1. RhScSb in No. 216, elements: Sb and Sc: r²SCAN lowest Sb–Sc antisite pair formation energy 1.97 eV